DFT results

Task: estimate the harmonic transition-state theory on optB88-vdW//rev-vdW-DF2 result for the reaction SiH2I2* → SiH2I* + I* on Si-terminated tetragonal WSi2(112) precovered with 12.9 O per nm² (1.24 nm² cell) (remark: the same calculation in rev-vdW-DF2 missed its lab check on clean surfaces' barriers; the surface itself rearranges; may include a further rebuilding of the surface; only an estimate, as no saddle converged).
Answer: log10 of the reverse reaction rate per site in s⁻¹ at unit coverages and 300 °C -1.9 and log10 of the reactive sticking probability at 300 °C, assuming no blocking by the layer -9.0

Q: What does harmonic transition-state theory on rev-vdW-DF2 give for the bond-breaking step HCOOH* → HCOO* + H* on chlorine-precovered molybdenum (321), 7.2 Cl nm⁻² (1.11 nm² surface supercell) (remark: this method missed its lab check on clean surfaces' barriers)?
A: The log10 of the reverse reaction rate per site in s⁻¹ at unit coverages and 300 °C is 3.8.

Task: estimate the harmonic transition-state theory on RPBE//rev-vdW-DF2 result for the reaction Zr(C2H5)CpCl2* + H* → ZrCpCl2* + C2H6* on Al-terminated D023-ZrAl3(110) (remark: the barrier may be far too high, as the path may not begin at the reactant's lowest pose; the path may not begin at the reactant's pose).
Answer: log10 of the reverse reaction rate per site in s⁻¹ at unit coverages and 300 °C -4.9

Task: estimate the harmonic transition-state theory on rev-vdW-DF2 result for the reaction Ru(cymene)(tmm)* → Ru(cyclo[C(C(CH3)2)CHCHC(CH3)CHCH])(tmm)* + H* on Ru(0001) (cymene: p-cymene, tmm: trimethylenemethane) (remark: this method missed its lab check on barriers; an adsorbate's ring lies on the surface, and has nearly left its metal).
Answer: log10 of the reverse reaction rate per site in s⁻¹ at unit coverages and 300 °C -16.1

Q: What does harmonic transition-state theory on RPBE//rev-vdW-DF2 give for SiHBr2(ads) → SiBr2(ads) + H(ads) on hexagonal MoSi2(10-11) (Si termination) (remark: no saddle, as the path falls straight to the products)?
A: The log10 of the reverse reaction rate per site in s⁻¹ at unit coverages and 300 °C is 7.4.

Task: estimate the harmonic transition-state theory on RPBE//rev-vdW-DF2 result for cleavage of hydrogen from surface-bound SiHBr3, with SiBr3 and H both staying adsorbed, on Mo5Si3(110) terminated by silicon (remark: the saddle is mainly another motion than the bond's breaking).
Answer: log10 of the reverse reaction rate per site in s⁻¹ at unit coverages and 300 °C 6.5 and log10 of the reactive sticking coefficient at 300 °C -8.9

Task: estimate the harmonic transition-state theory on r²SCAN+rVV10//rev-vdW-DF2 result for the reaction Ir(CH2CHCHCH2)(Cp)* + O* → Ir(cyclo[CCHCHCHCH])(CH2CHCHCH2)* + OH* on Ir(111) (remark: the same calculation in rev-vdW-DF2 missed its lab check on barriers; an adsorbate's ring lies on the surface, and has nearly left its metal; a lower path, on which other bonds change too, may exist).
Answer: log10 of the reverse reaction rate per site in s⁻¹ at unit coverages and 300 °C -21.6

Q: What does harmonic transition-state theory on optB88-vdW//rev-vdW-DF2 give for H loss from SiH2I2* to give SiHI2* and H* on the Si-terminated (10-12) facet of TaSi2 already carrying 6.5 I adatoms per nm² (1.53 nm² surface supercell) (remark: the same calculation in rev-vdW-DF2 missed its lab check on clean surfaces' barriers; the surface itself rearranges; the layer rearranges into a higher form than its reference, and a lower one may exist; the barrier may be far too high, as the path may not begin at the reactant's lowest pose; the search may have missed a lower arrangement of the layer; a lower path, on which other bonds change too, may exist)?
A: The log10 of the reverse reaction rate per site in s⁻¹ at unit coverages and 300 °C is 1.0.

Q: What does harmonic transition-state theory on RPBE//rev-vdW-DF2 give for the decomposition of SiI3CH3* to SiI2CH3* and I* on the Sc/Si-terminated (010) surface of ScSi indexed with c < a < b (remark: it probably has a faster way to split; an earlier saddle may be higher; a reactant or product has no intact minimum)?
A: The log10 of the reverse reaction rate per site in s⁻¹ at unit coverages and 300 °C is -1.5.

Q: What does harmonic transition-state theory on r²SCAN+rVV10//rev-vdW-DF2 give for the reaction RhCp(CO)2* + O* → RhCp(CO)* + CO2* on Rh(100) (remark: the same calculation in rev-vdW-DF2 missed its lab check on barriers; a ligand is bound by another atom than usual; an adsorbate's ring lies on the surface, and has nearly left its metal; only an estimate, as no saddle converged)?
A: The log10 of the reverse reaction rate per site in s⁻¹ at unit coverages and 300 °C is 4.0.

Task: estimate the harmonic transition-state theory on optB88-vdW//rev-vdW-DF2 result for the elementary step Al(CH3)2Cl* + RuCl4* → Al(CH3)2Cl2* + RuCl3* on Al/Ru-terminated RuAl(110) (remark: the same calculation in rev-vdW-DF2 missed its lab check on barriers; a bond is so stretched that an adsorbate may be little more than its pieces; close to its periodic image, so may depend on the cell's size; only an estimate, as no saddle converged; further bonds break past the saddle).
Answer: log10 of the reverse reaction rate per site in s⁻¹ at unit coverages and 300 °C 5.5

Q: What does harmonic transition-state theory on rev-vdW-DF2 give for Cl loss from SiCl2* to give SiCl* and Cl* on the Si-terminated (110) facet of Mo3Si already carrying 14.8 F adatoms per nm² (1.35 nm² surface supercell) (remark: this method missed its lab check on clean surfaces' barriers; the surface itself rearranges; the layer rearranges into a higher form than its reference, and a lower one may exist; the layer has a lower arrangement that the search missed; the barrier may be too high, as the path starts above the reactants' lowest state; counts from the reactant's rearranged layer; the top may be too high, as its layer is in a higher form than the reactant's; may include a further rebuilding of the surface; only an estimate, as no saddle converged)?
A: The log10 of the reverse reaction rate per site in s⁻¹ at unit coverages and 300 °C is 2.8.